Within LDA, wurtzite Al$_{0.67}$Sc$_{0.33}$N with 8.33% Y on the cation sublattice ((0001) thin film under +2% biaxial strain, one quasirandom Al$_{28}$Sc$_{16}$Y$_4$N$_{48}$ supercell) (remark: the same calculation in r2SCAN+rVV10 missed its lab check) is found to have an electromechanical coupling coefficient k_t² of 41.6 %.
wurtzite AlN with Ca on 8.33% of the cation sites and Zr on 8.33% of the cation sites ((0001) film at 0% biaxial strain, one quasi-random Al40Ca4Zr4N48 cell) was studied in PBEsol (remark: the same calculation in r2SCAN+rVV10 missed its lab check), where its electromechanical coupling coefficient k_t² equals 10.7 %.